Simulation summary

optB86b-vdW on r2SCAN geometries gives substitutional Ga on the Al site (Ga_{Al}) in Ni2Al3 [P-3m1, No. 164] (energetically preferred site among the inequivalent ones) (remark: not checked against measurements) a solution energy (against bulk Ga and bulk Al) of 0.31 eV.
PBEsol on r2SCAN geometries predicts that Hf on Ir's site in IrSi [Pnma] (remark: not checked against measurements) has a solution energy (against bulk Hf and bulk Ir) of 0.35 eV.
PBEsol on r2SCAN geometries predicts that substitutional Nb on the Rh site (Nb_{Rh}) in RhSi [Pnma, No. 62] (remark: not checked against measurements; may not be converged with the cell's size) has a solution energy (against bulk Nb and bulk Rh) of 1.98 eV.
optB86b-vdW on r2SCAN geometries gives substitutional La on the Hf site (La_{Hf}) in HfB2 [P6/mmm, No. 191] (element-rich limits at μi = μi(pure element) or where a vacancy formation energy reaches zero, other compounds neglected) (remark: not checked against measurements; may not be converged with the cell's size) a solution energy (Hf-rich, La from bulk La) of 4.41 eV and a solution energy (B-rich, La from bulk La) of 1.29 eV.
r2SCAN+rVV10 on rescaled r2SCAN geometries gives He at a vacancy trap on the Al sublattice of TiAlN2 [I41/amd, No. 141] (He next to 6 N and 4 Al, one Ti atom moved from its own site to a site of Al, including the vacancy's formation, He taken from He gas, removed Al referred to the pure element) (remark: not checked against measurements) a solution energy (without zero-point energy) of 2.24 eV and a solution energy (with zero-point energy from r2SCAN) of 2.35 eV.
r²SCAN predicts that substitutional Mo on the Ti site (Mo_{Ti}) in TiSi [Pnma, No. 62] (remark: not checked against measurements) has a solution energy (against bulk Mo and bulk Ti) of 1.06 eV.
PBEsol on rescaled r2SCAN geometries predicts that interstitial S (S_{i}) in RhAl [Pm-3m, No. 221] (most stable position, S coordination: 2 Al + 4 Rh, S precursor: H2S, by-product: H2) (remark: not checked against measurements; the small cell strains the interstitial, raising its energy) has a solution energy (without zero-point energy) of 5.45 eV and a solution energy (with zero-point energy from r2SCAN) of 5.40 eV.
PBEsol on r2SCAN geometries gives substitutional Pt on the Ni site (Pt_{Ni}) in Ni2Si [Pnma, No. 62] (lowest-energy inequivalent site, rich limits bounded by the elemental phases or spontaneous vacancy formation, competing compounds not considered) (remark: not checked against measurements) a solution energy (Ni-rich, Pt from bulk Pt) of 0.18 eV and a solution energy (Si-rich, Pt from bulk Pt) of -0.75 eV.
RPBE on r2SCAN geometries predicts that interstitial Ni (Ni_{i}) in NbN [P-6m2, No. 187] (remark: not checked against measurements) has a solution energy (against bulk Ni) of 5.75 eV.
RPBE on r2SCAN geometries predicts that substitutional Au on the B site (Au_{B}) in ZrB2 [P6/mmm, No. 191] (element-rich limits at μi = μi(pure element) or where a vacancy formation energy reaches zero, other compounds neglected) (remark: not checked against measurements; may not be converged with the cell's size) has a solution energy (Zr-rich, Au from bulk Au) of 3.30 eV and a solution energy (B-rich, Au from bulk Au) of 4.79 eV.
PBEsol on r2SCAN geometries gives interstitial Rh (Rh_{i}) in NbB2 [P6/mmm, No. 191] (remark: not checked against measurements; it pushes an atom of B off its site) a solution energy (against bulk Rh) of 6.15 eV.
r²SCAN gives substitutional In on the W site (In_{W}) in WN [Pm-3m, No. 221] (element-rich limits at μi = μi(pure element) or where a vacancy formation energy reaches zero, other compounds neglected) (remark: not checked against measurements) a solution energy (W-rich, In from bulk In) of 3.83 eV and a solution energy (N-rich, In from bulk In) of 2.87 eV.
r²SCAN predicts that interstitial Si (Si_{i}) in IrO2 [P42/mnm, No. 136] (remark: not checked against measurements) has a solution energy (against bulk Si) of 0.33 eV.
PBE0-D3(BJ) on r2SCAN+rVV10 geometries predicts that one triplet O2 molecule in borosilicate glass with four B to 15 Si (modelled as Si30B8O72) (at one cell's lowest site, centred 3.15 Å from the nearest atom of the undisturbed glass, closest contact O to O 3.18 Å) (remark: not checked against measurements; the glass is a bond-switching model; the search can miss sites where the gas takes an electron or reacts) has a solution energy (from the free gas, negative if bound) of -0.24 eV.
optB86b-vdW on r2SCAN geometries predicts that Ir on Co's site in CoSi2 [Fm-3m] (rich limits set by the pure elements or spontaneous vacancies, ignoring other compounds) (remark: not checked against measurements) has a solution energy (Co-rich, Ir from bulk Ir) of 0.21 eV and a solution energy (Si-rich, Ir from bulk Ir) of -1.14 eV.
r2SCAN+rVV10 on r2SCAN geometries gives interstitial Ir in amorphous La2O3 (net charge +3, Fermi energy at midgap, cell average over ground-state sites) (remark: not checked against measurements; a learned potential made the glass; the glass settled further in some cells) a solution energy (against bulk Ir) of 2.00 eV and a solution energy (against a free Ir atom) of -5.58 eV.
RPBE on r2SCAN geometries gives substitutional Bi on the C site (Bi_{C}) in ZrC [Fm-3m, No. 225] (remark: not checked against measurements) a solution energy (against bulk Bi and diamond) of 6.72 eV.
RPBE on rescaled r2SCAN geometries gives interstitial I (I_{i}) in TiSi2 [Cmcm, No. 63] (lowest-energy site, I kicks out Si and occupies its site, I coordinated by 6 Ti and 9 Si, host Si displaced off-lattice, I referenced to gas-phase I2) (remark: not checked against measurements; the lowest interstitial has a host atom off its site, which may take a high barrier to reach; the small cell strains the interstitial, raising its energy) a solution energy (without zero-point energy) of 8.50 eV and a solution energy (with zero-point energy from r2SCAN) of 8.52 eV.
r²SCAN gives Mn on Nb's site in Nb2N [P-31m] (remark: not checked against measurements) a solution energy (against bulk Mn and bulk Nb) of 1.30 eV.
optB86b-vdW on r2SCAN geometries gives substitutional Ni on the C site (Ni_{C}) in Ti2CN [I41/amd, No. 141] (atomically ordered alloy) (remark: not checked against measurements) a solution energy (against bulk Ni and diamond) of 3.33 eV.
optB86b-vdW on r2SCAN geometries predicts that substitutional Ga on the Ti site (Ga_{Ti}) in Ti2N [P42/mnm, No. 136] (element-rich limits at μi = μi(pure element) or where a vacancy formation energy reaches zero, other compounds neglected) (remark: not checked against measurements) has a solution energy (Ti-rich, Ga from bulk Ga) of 3.10 eV and a solution energy (N-rich, Ga from bulk Ga) of 0.93 eV.
RPBE on r2SCAN geometries gives Ir on Si's site in NbSi2 [P6222] (remark: not checked against measurements) a solution energy (against bulk Ir and bulk Si) of 1.24 eV.
DD-PBE0 on r2SCAN geometries predicts that a single Y interstitial in H-free a-SiOC containing 9% C (net charge +3, Fermi energy at midgap, cell average over ground-state sites) (remark: not checked against measurements; the glass is a bond-switching model) has a solution energy (against a free Y atom) of -4.74 eV.
r²SCAN predicts that C at a vacancy trap on the Ta sublattice of Ta2N [P-31m, No. 162] (C in a 5Ta shell, host N pushed off the lattice, vacancy formation included, diamond and pure Ta as reservoirs) (remark: not checked against measurements) has a solution energy (without zero-point energy) of 1.94 eV.
r²SCAN gives interstitial Ni in a-C:H (36 at.% H) (charge 0 e, most stable site in each amorphous cell, cell-averaged) (remark: not checked against measurements; the glass is a bond-switching model) a solution energy (against bulk Ni) of 0.99 eV and a solution energy (against a free Ni atom) of -3.60 eV.
r²SCAN predicts that an additional Pt atom in organosilicate glass (SiCOH) with a 25% fraction of CH2 bridging groups (net charge +2, Fermi energy at midgap, cell average over ground-state sites) (remark: not checked against measurements; the glass is a bond-switching model) has a solution energy (against bulk Pt) of 6.84 eV and a solution energy (against a free Pt atom) of 1.17 eV.
PBEsol on r2SCAN geometries predicts that substitutional Re on the Al site (Re_{Al}) in RuAl [Pm-3m, No. 221] (element-rich limits at μi = μi(pure element) or where a vacancy formation energy reaches zero, other compounds neglected) (remark: not checked against measurements) has a solution energy (Ru-rich, Re from bulk Re) of -0.25 eV and a solution energy (Al-rich, Re from bulk Re) of 1.00 eV.
PBE0-D3(BJ) on r2SCAN+rVV10 geometries gives one NO molecule in porous carbon-doped oxide (SiCOH) with a methyl-to-silicon ratio of 2:3 (Si27C18O45H54 supercell) (most stable site in a single supercell, center 2.78 Å from the nearest unperturbed host atom, shortest guest–host distance d(O–H) = 2.70 Å) (remark: not checked against measurements; the glass is a bond-switching model; the search can miss sites where the gas takes an electron or reacts) a solution energy (from the free gas, negative if bound) of -0.20 eV.
DD-PBE0 on r2SCAN geometries gives an extra Mo atom in amorphous Na2Si2O5 (charge 0, mean over cells' lowest sites) (remark: not checked against measurements; a learned potential made the glass; this method may prefer other sites) a solution energy (against a free Mo atom) of -1.09 eV.
r²SCAN gives interstitial Nb (Nb_{i}) in Ni3Si [Pm-3m, No. 221] (remark: not checked against measurements; a lower, disordered structure isn't counted; it pushes an atom of Ni off its site) a solution energy (against bulk Nb) of 4.28 eV.
RPBE on r2SCAN geometries gives interstitial Sb (Sb_{i}) in Ta4N5 [I4/m, No. 87] (remark: not checked against measurements; a lower, disordered structure isn't counted; a lower resting form isn't counted; it pushes an atom of Ta off its site) a solution energy (against bulk Sb) of 7.11 eV.
r²SCAN gives Fe on Mo's site in Mo2C [Pbcn] (remark: not checked against measurements) a solution energy (against bulk Fe and bulk Mo) of 0.90 eV.